Calculated properties

Au2O(SeO3)2 (Pba2) by HSE06 → calculated band gap E$_{g}$ 2.45 eV
Rb3Ta3O6(BO3)2 (P-62m) by r²SCAN → calculated band gap E$_{g}$ 3.18 eV
BaVO$_{3}$F (Pnma) by r2SCANh → calculated band gap E$_{g}$ 4.26 eV
orthorhombic lanthanum indate by HSE06 → calculated band gap E$_{g}$ 4.31 eV
LuYO3 (R3c) by r2SCAN+rVV10 → calculated band gap E$_{g}$ 4.74 eV
WSbAsO$_{6}$ (Pc) by HSE06 → calculated band gap E$_{g}$ 2.80 eV
RbLiSn$_{2}$Te$_{3}$ (R3m) by r2SCAN+rVV10 → calculated band gap E$_{g}$ 1.17 eV
Hg$_{2}$GeSe$_{2}$S$_{2}$ (C2) by HSE06 → calculated band gap E$_{g}$ 1.44 eV